Calculated properties

| Crystal | Space group | Method | Result |
|---|---|---|---|
| Ag5Fe3Al2S10 | Pm | r²SCAN+rVV10 | formation energy -0.59 eV/atom |
| CuLiMnO6Te | P1, triclinic | r²SCAN+U | max. atomic moment 3.29 Bohr magnetons; μ_0M_s 0.33 T; energy by which FM order is favored over the best competing order -47.7 meV per magnetic atom |
| BrEu2O2 | C2/m, monoclinic | r²SCAN+rVV10 | V/N 20.3 Å³/atom |
| Bi2Cl13Mn2Tl3 | P1, triclinic | DFT (r2SCAN) | V/N 33.6 Å³/atom |
| ITe3Zr2 | Pm, monoclinic | r²SCAN+rVV10 | formation energy -1.05 eV/atom |
| CeK2S3 | Cmmm, orthorhombic | DFT (r2SCAN) | ρ_calc 2.91 g/cm³; cohesive energy (E_coh) 4.15 eV/atom |
| double perovskite Ca2InO6Ta | - | DFT (r2SCAN) | ρ_calc 6.28 g/cm³; energy relative to the most stable decomposition products -12 meV per atom; cohesive energy (E_coh) 6.14 eV/atom |
| CsNbMo2S6 | Amm2 | r²SCAN+rVV10 | ρ_calc 4.19 g/cm³; energy relative to the most stable decomposition products 56 meV per atom; cohesive energy (E_coh) 5.01 eV/atom |